Task: estimate the GFN1-xTB (tight binding) result for substitutional Ge on the Si site (site 4 of 6) in Si₁₁C (P4̄m2) (site fraction 1/44).
Answer: density of states within about 0.4 eV of the Fermi level 0.077 states/eV per atom

Q: What does r2SCAN meta-GGA give for PtSn₃S₄Se₄ (Pm)?
A: The computed widest gap near the Fermi level is 0.863 eV and the computed gap between filled and empty levels is 0.863 eV.

Q: What does DFT (PBEsol) give for substitutional Au on the Ru site (site 1 of 2) in Al₅RhRu₄ (P4/mmm) (site fraction 1/16)?
A: The substitution energy is -0.08 eV.

Q: What does BEEF-vdW give for Nb₂Ta₂Se₃S₃ (Pm)?
A: The density of states within about 0.4 eV of the Fermi level is 0.457 states/eV per atom and the energy of mixing from Nb4Se3S3 and Ta4Se3S3 in the Pm structure is -5.517 meV/atom.

Task: estimate the vdW-DF-C09 result for IrV₂WO₈ (010) (Imm2) (film thickness 9.9 Å).
Answer: magnetic moment 0.19 μB/atom

Q: What does HSE06+D3(BJ) give for substitutional Al on the Sn site (site 1 of 3) in PtSn₃S₅Te₃ (Cm) (site fraction 1/6)?
A: The density of states within about 0.4 eV of the Fermi level is 0.088 states/eV per atom.

Task: estimate the r2SCAN+rVV10 result for a neutral Fe vacancy (site 2 of 3) in Mn2Fe3Ga3 (Pmmm) (32-atom cell) (remark: doubtful).
Answer: net spin moment of the cell 52.19 μB

Q: What does vdW-DF give for monoclinic FeAsO₄ (001) (P2₁/c) (film thickness 11.0 Å) (remark: not the ground state; doubtful: it includes the strain energy of another functional's geometry)?
A: The surface energy is 0.72 J/m2.

Q: What does LAK give for neutral antisite B on the Se sublattice in a sheet of BSe (36-atom host supercell, B-rich regime) (remark: doubtful: it includes the strain energy of another functional's geometry)?
A: The formation energy is 2.55 eV.

Q: What does HSE06 hybrid DFT give for ZnAu₄Ba₂Ge₃ (P4̄m2)?
A: The bulk modulus is 68 GPa.

Task: estimate the r2SCAN meta-GGA result for substitutional Cr on the Ni site (site 2 of 2) in α-MoNiO₄ (C2/m) (site fraction 1/4).
Answer: net spin moment of the cell 8 μB

Q: What does DFT (PBEsol) give for Ga₂In₃AsSb₄ (010) (Cm) (film thickness 6.7 Å)?
A: The surface energy is 0.52 J/m2.